Calculated properties

Q: What does r2SCAN with HSE06 band edges give for potassium at an interstitial site (K(i)) in ordered Ga0.75Al0.25P [P-43m] (chemically ordered alloy, elemental reservoirs (Δμ_i = 0 for all species)) (remark: a lower state may be missing; not checked against measurements)?
A: The formation energy with Fermi level in mid gap is 3.57 eV and the most stable charge with Fermi level in mid gap is 1 e.